Relaxed structures from a DFT study of these cases:
- perovskite SrTiO3 with 2 Bi for Sr and 2 Sc for Ti in 8 formula units; one quasi-random cell, stress-free
- perovskite BiScO3; stress-free

They can include metastable forms, forms that only their symmetry keeps from distorting, and reference structures, such as a clean host or a free molecule. Many lattices were held, and may come from another functional. Learned potentials proposed many of the starting structures, and made any amorphous part.

A crystal, started in the perovskite structure (BiScSr3Ti3O12), loosely relaxed in PBEsol with the lattice free:
{"group": "C2", "cell": {"a": 11.178, "b": 11.233, "c": 7.783, "beta": 90.05}, "sites": [["Bi", "4c", 0.0003, 0.0331, 0.7478], ["O", "4c", 0.0061, 0.7418, 0.7501], ["O", "4c", 0.0462, 0.2259, 0.75], ["O", "4c", 0.1223, 0.1127, 0.4517], ["O", "4c", 0.1228, 0.1132, 0.054], ["O", "4c", 0.1268, 0.8695, 0.0077], ["O", "4c", 0.127, 0.869, 0.4943], ["O", "4c", 0.1278, 0.6236, 0.4923], ["O", "4c", 0.1281, 0.624, 0.0057], ["O", "4c", 0.1291, 0.3797, 0.453], ["O", "4c", 0.1294, 0.38, 0.041], ["O", "4c", 0.223, 0.0195, 0.7533], ["O", "4c", 0.2237, 0.4809, 0.7472], ["Sc", "2a", 0, 0.2574, 0], ["Sc", "2b", 0, 0.2583, 0.5], ["Sr", "4c", 0.0022, 0.5154, 0.2486], ["Sr", "4c", 0.2345, 0.7544, 0.25], ["Sr", "4c", 0.2395, 0.7566, 0.7506], ["Ti", "2a", 0, 0.7651, 0], ["Ti", "2b", 0, 0.7644, 0.5], ["Ti", "4c", 0.2416, 0.5025, 0.5066], ["Ti", "4c", 0.2437, 0.5038, 0.0032]]}

A crystal, started in the perovskite structure (BiScSr3Ti3O12), relaxed in PBEsol with the lattice free:
{"group": "Cc", "cell": {"a": 11.219, "b": 11.155, "c": 7.821, "beta": 90.17}, "sites": [["Bi", "4a", 0.4698, 0.4976, 0.0199], ["O", "4a", 0.0197, 0.2754, 0.9959], ["O", "4a", 0.1161, 0.3759, 0.7042], ["O", "4a", 0.1243, 0.1189, 0.2402], ["O", "4a", 0.1285, 0.364, 0.287], ["O", "4a", 0.1402, 0.1341, 0.7533], ["O", "4a", 0.2592, 0.0054, 0.4988], ["O", "4a", 0.2754, 0.4556, 0.9994], ["O", "4a", 0.3718, 0.1345, 0.2442], ["O", "4a", 0.3802, 0.3678, 0.6915], ["O", "4a", 0.384, 0.1209, 0.7558], ["O", "4a", 0.4, 0.3889, 0.2886], ["O", "4a", 0.4823, 0.2763, 0.9951], ["Sc", "4a", 0.2441, 0.4989, 0.7508], ["Sr", "4a", 0.2437, 0.2392, 0.5028], ["Sr", "4a", 0.2458, 0.2355, 0.0079], ["Sr", "4a", 0.4863, 0.0021, 0.0029], ["Ti", "4a", 0.2376, 0.0015, 0.7549], ["Ti", "4a", 0.4966, 0.2439, 0.7574], ["Ti", "4a", 0.4996, 0.2424, 0.2618]]}

A crystal, started in the perovskite structure (BiScSr3Ti3O12), relaxed in r2SCAN+rVV10 with the lattice free:
{"group": "Cc", "cell": {"a": 11.245, "b": 11.193, "c": 7.809, "beta": 90.08}, "sites": [["Bi", "4a", 0.4683, 0.4976, 0.508], ["O", "4a", 0.0202, 0.2747, 0.997], ["O", "4a", 0.1192, 0.373, 0.7056], ["O", "4a", 0.1245, 0.3678, 0.2888], ["O", "4a", 0.1286, 0.1229, 0.2424], ["O", "4a", 0.1358, 0.13, 0.755], ["O", "4a", 0.2594, 0.0053, 0.4996], ["O", "4a", 0.2764, 0.4555, 0.9995], ["O", "4a", 0.3755, 0.131, 0.2444], ["O", "4a", 0.3805, 0.1253, 0.7558], ["O", "4a", 0.3844, 0.3729, 0.6943], ["O", "4a", 0.393, 0.3823, 0.2962], ["O", "4a", 0.4822, 0.276, 0.9964], ["Sc", "4a", 0.2437, 0.4995, 0.7502], ["Sr", "4a", 0.2452, 0.239, 0.5018], ["Sr", "4a", 0.2471, 0.2353, 0.0049], ["Sr", "4a", 0.4868, 0.0016, 0.0028], ["Ti", "4a", 0.2371, 0.0008, 0.7527], ["Ti", "4a", 0.4976, 0.2437, 0.7573], ["Ti", "4a", 0.4997, 0.2423, 0.2595]]}

A crystal, started in the perovskite structure (BiScSr3Ti3O12), relaxed in LDA with the lattice free:
{"group": "Cc", "cell": {"a": 11.099, "b": 11.059, "c": 7.731, "beta": 90.04}, "sites": [["Bi", "4a", 0.4711, 0.497, 0.0174], ["O", "4a", 0.0196, 0.2761, 0.9973], ["O", "4a", 0.1164, 0.3757, 0.7033], ["O", "4a", 0.124, 0.12, 0.241], ["O", "4a", 0.1277, 0.3648, 0.2896], ["O", "4a", 0.1387, 0.1339, 0.7537], ["O", "4a", 0.2591, 0.0057, 0.4996], ["O", "4a", 0.2757, 0.4544, 0.9999], ["O", "4a", 0.3715, 0.1333, 0.2443], ["O", "4a", 0.3805, 0.3687, 0.6924], ["O", "4a", 0.3826, 0.121, 0.7565], ["O", "4a", 0.3986, 0.3877, 0.2913], ["O", "4a", 0.4815, 0.2766, 0.997], ["Sc", "4a", 0.2443, 0.499, 0.751], ["Sr", "4a", 0.2449, 0.2396, 0.5021], ["Sr", "4a", 0.2463, 0.2352, 0.0063], ["Sr", "4a", 0.4871, 0.0021, 0.0014], ["Ti", "4a", 0.2387, 0.0013, 0.7535], ["Ti", "4a", 0.4972, 0.2442, 0.7552], ["Ti", "4a", 0.4997, 0.243, 0.2593]]}
